[harmonic transition-state theory on optB88-vdW//rev-vdW-DF2] the reaction Ir(hfac)(CO)2* + O* → Ir(CF3C(O)CC(CF3)O)(CO)2* + OH* on Ir(111) precovered with 5.0 O per nm², 1.61 nm² cell, hfac: hexafluoroacetylacetonate (remark: the same calculation in rev-vdW-DF2 missed its lab check on clean surfaces' barriers; may be too fast, as any rise to the separated fragments isn't counted): log10 of the forward rate constant in site⁻¹ s⁻¹ at 200 °C and unit coverages = -7.1, log10 of the forward rate constant in site⁻¹ s⁻¹ at 300 °C and unit coverages = -3.7, log10 of the forward rate constant in site⁻¹ s⁻¹ at 400 °C and unit coverages = -1.3
[harmonic transition-state theory on RPBE//rev-vdW-DF2] reaction Rh(MeCp)(chd)* → Rh(cyclo[C(CH2)CHCHCHCH])(chd)* + H* on Rh(211) precovered with 7.9 O per nm², 1.78 nm² cell, chd: 1,3-cyclohexadiene (remark: the layer rearranges into a higher form than its reference, and a lower one may exist; an adsorbate's ring lies on the surface, and has nearly left its metal; may be too fast, as any rise to the separated fragments isn't counted; the reactant is unbound in this method, so this means little): log10 of the forward rate constant in s⁻¹ at 200 °C = 5.0, log10 of the forward rate constant in s⁻¹ at 300 °C = 6.4, log10 of the forward rate constant in s⁻¹ at 400 °C = 7.3
[harmonic transition-state theory on r2SCAN+rVV10//rev-vdW-DF2] dissociation of adsorbed Si2H6 into 2 adsorbed SiH3 on Mo(321) at a F precoverage of 10.8 nm⁻², A = 1.11 nm² (remark: the same calculation in rev-vdW-DF2 missed its lab check on clean surfaces' barriers; an adsorbate has partly split; an adsorbed state may be short-lived; it may split as it lands; the layer rearranges into a higher form than its reference, and a lower one may exist; the barrier may be too low, as DFT didn't follow the whole path): log10 of the forward rate constant in s⁻¹ at 200 °C = 4.2, log10 of the forward rate constant in s⁻¹ at 300 °C = 5.8, log10 of the forward rate constant in s⁻¹ at 400 °C = 6.8
[harmonic transition-state theory on r2SCAN+rVV10//rev-vdW-DF2] reaction Ni(EtCp)2* → Ni(cyclo[C(CHCH3)CHCHCHCH])(EtCp)* + H* on Ni/Si-terminated NiSi(111) precovered with 2.6 H per nm², A = 1.54 nm² (remark: the same calculation in rev-vdW-DF2 missed its lab check on clean surfaces' barriers; may be too fast, as any rise to the separated fragments isn't counted): log10 of the forward rate constant in s⁻¹ at 200 °C = 4.5, log10 of the forward rate constant in s⁻¹ at 300 °C = 6.1, log10 of the forward rate constant in s⁻¹ at 400 °C = 7.2
[harmonic transition-state theory on rev-vdW-DF2] the reaction RuCl4* → RuCl3* + Cl* on Ru/Si-terminated CsCl-type RuSi(110) precovered with 14.4 Si per nm², 0.97 nm² cell (remark: this method missed its lab check on clean surfaces' barriers; no saddle was found on the path; further bonds break past the saddle): log10 of the forward rate constant in s⁻¹ at 200 °C = -18.0, log10 of the forward rate constant in s⁻¹ at 300 °C = -12.2, log10 of the forward rate constant in s⁻¹ at 400 °C = -8.2, log10 of the reactive uptake coefficient per gas-surface collision at T = 300 °C = 0.0
[harmonic transition-state theory on rev-vdW-DF2] reaction Cu(hfac)(vtms)* → Cu(CF3C(O)CC(CF3)O)(vtms)* + H* on Al-terminated θ-CuAl2(001) precovered with 15.9 Al per nm², 1.83 nm² cell, hfac: hexafluoroacetylacetonate, vtms: vinyltrimethylsilane, SiC5H12 (remark: this method missed its lab check on clean surfaces' barriers; the surface itself rearranges; a bond is so stretched that an adsorbate may be little more than its pieces; an adsorbed state may be short-lived; it may split as it lands; the barrier may be far too high, as the path may not begin at the reactant's lowest pose; may be too fast, as any rise to the separated fragments isn't counted): log10 of the forward rate constant in s⁻¹ at 200 °C = -10.0, log10 of the forward rate constant in s⁻¹ at 300 °C = -5.8, log10 of the forward rate constant in s⁻¹ at 400 °C = -2.9
[harmonic transition-state theory on RPBE//rev-vdW-DF2] NH2* decomposition into NH* and H* on ruthenium (10-15) precovered with 8.9 NH nm⁻², A = 1.35 nm²: log10 of the forward rate constant in s⁻¹ at 200 °C = -3.5, log10 of the forward rate constant in s⁻¹ at 300 °C = -0.4, log10 of the forward rate constant in s⁻¹ at 400 °C = 1.8
[harmonic transition-state theory on optB88-vdW//rev-vdW-DF2] the reaction SiH3N(CH3)2* → SiH2N(CH3)2* + H* on Co/Si-terminated CoSi(100) precovered with 8.5 Cl per nm², 1.17 nm² cell (remark: the same calculation in rev-vdW-DF2 missed its lab check on clean surfaces' barriers; the surface itself rearranges; the layer rearranges into a higher form than its reference, and a lower one may exist; may be too fast, as any rise to the separated fragments isn't counted): log10 of the forward rate constant in s⁻¹ at 200 °C = 1.2, log10 of the forward rate constant in s⁻¹ at 300 °C = 2.9, log10 of the forward rate constant in s⁻¹ at 400 °C = 4.2
[harmonic transition-state theory on rev-vdW-DF2] reaction Al(acac)Cl2* → Al(acac)Cl* + Cl* on Al-terminated Ni2Al3(10-11), acac: acetylacetonate (remark: this method missed its lab check on barriers): log10 of the forward rate constant in s⁻¹ at 200 °C = 11.5, log10 of the forward rate constant in s⁻¹ at 300 °C = 11.7, log10 of the forward rate constant in s⁻¹ at 400 °C = 11.9, base-10 logarithm of the per-site reverse rate constant in s⁻¹ at 300 °C and unit coverages = 9.3, log10 of the reactive uptake coefficient per gas-surface collision at T = 300 °C = 0.0
[harmonic transition-state theory on r2SCAN+rVV10//rev-vdW-DF2] reaction SiHCl3* → SiHCl2* + Cl* on Si-terminated PtSi(011) (axes b < a < c) precovered with 6.3 Cl per nm², A = 1.58 nm² (remark: the same calculation in rev-vdW-DF2 missed its lab check on clean surfaces' barriers; the barrier may be too high, as the path starts above the reactants' lowest state; the surface itself rearranges): log10 of the forward rate constant in s⁻¹ at 200 °C = -14.5, log10 of the forward rate constant in s⁻¹ at 300 °C = -9.9, log10 of the forward rate constant in s⁻¹ at 400 °C = -6.7, log10 of the reactive sticking coefficient at 300 °C, neglecting site blocking by the layer = -23.3
[harmonic transition-state theory on RPBE//rev-vdW-DF2] the reaction Zr(CH3O)(MeCp)2* → Zr(CH3O)(MeCp)* + (MeCp)* on Al-terminated D023-ZrAl3(110) (remark: the barrier may be far too high, as the path may not begin at the reactant's lowest pose; no saddle was found on the path): log10 of the forward rate constant in s⁻¹ at 200 °C = 4.9, log10 of the forward rate constant in s⁻¹ at 300 °C = 6.6, log10 of the forward rate constant in s⁻¹ at 400 °C = 7.7, base-10 logarithm of the per-site reverse rate constant in s⁻¹ at 300 °C and unit coverages = 2.9
[harmonic transition-state theory on RPBE//rev-vdW-DF2] CH3N(CH)CHCH* → CH3NCH* + C2H2* on Co/Si-terminated CoSi2(110): log10 of the forward rate constant in s⁻¹ at 200 °C = -0.4, log10 of the forward rate constant in s⁻¹ at 300 °C = 1.8, log10 of the forward rate constant in s⁻¹ at 400 °C = 3.4, base-10 logarithm of the per-site reverse rate constant in s⁻¹ at 300 °C and unit coverages = -1.6